Calculated properties

[r2SCAN meta-GGA] K3FeO2 (P41212, no. 92): spacing between the uppermost valence band and the next one of like spin = 0.00 eV
[r2SCAN+U] BiCoPa2O8 (I-4, no. 82): spacing between the uppermost valence band and the next one of like spin = 0.53 eV